DFT results

Task: estimate the DFT (PBEsol) result for CuBe2 (Fd-3m) (remark: not checked against measurements).
Answer: electron-phonon coupling strength λ 0.173, transport e-ph coupling strength λtr 0.188 and logarithmic mean phonon energy, ω_log 37.8 meV

Q: What does harmonic transition-state theory on rev-vdW-DF2 give for the reaction Rh(C2H4)2(Cp)* + H* → Rh(C2H4)2* + CpH* on Si-terminated MnP-type RhSi(011) (axes b < a < c) (remark: this method missed its lab check on barriers; DFT didn't follow the whole path)?
A: The log10 of the forward reaction rate per site in s⁻¹ at unit coverages and 200 °C is 5.3, the log10 of the forward reaction rate per site in s⁻¹ at unit coverages and 300 °C is 6.8, the log10 of the forward reaction rate per site in s⁻¹ at unit coverages and 400 °C is 7.9 and the common logarithm of the rate constant of the back reaction in s⁻¹ per site, at 300 °C and unit coverages is -10.4.

Q: What does r²SCAN + a Boltzmann size-effect model give for MgAg2Zn (Fm-3m) (J ⟂ [110] within the (001) surface plane, single crystal, Fuchs-Sondheimer-type diffuse surfaces with p = 0) (remark: not checked against measurements; its bulk resistivity comes from a calculation that missed its lab check)?
A: The 295 K resistivity of a 5 nm-thick film is 13.3 uOhm cm, the 295 K resistivity of a 10 nm-thick film is 9.31 uOhm cm and the 295 K resistivity of a 20 nm-thick film is 7.05 uOhm cm.

Q: What does rev-vdW-DF2 give for a single C adatom on bare AlN(10-10) (remark: not checked against measurements; the program warned about an electronic state)?
A: The adatom binding energy relative to the free atom (negative = bound) is -4.513 eV.